First-principles data

Calculations on a CuInP2S6-type monolayer of CuInP2S6 (at +2% biaxial strain, uniform polarization reversal at fixed lattice, starting with the dipole pointing up, s is the path length over all atoms) with r2SCAN+rVV10 (remark: not checked against measurements) yield an energy relative to the start at s = 0.36 Å of 46.7 meV per 10-atom cell, an energy relative to the start at s = 0.65 Å of 124.1 meV per 10-atom cell, an energy relative to the start at s = 1.05 Å of 217.0 meV per 10-atom cell, an energy relative to the start at s = 1.49 Å of 277.0 meV per 10-atom cell, an energy relative to the start at s = 1.74 Å of 272.2 meV per 10-atom cell and an energy relative to the start at s = 2.01 Å of 247.9 meV per 10-atom cell.